| compound | space group | system | theory | calculated bandgap [eV] | expt. |
|---|---|---|---|---|---|
| full-Heusler TiNi$_2$Sn | - | (110)-oriented surface, 6.4 Å film | HSE06 | 0.00 | bulk TiNi2Sn (Heusler, Fm-3m): band gap = 0 eV (a metal, no gap) |
| Ag$_2$Au$_3$Sn | C2 | - | HSE06 | 0.00 | - |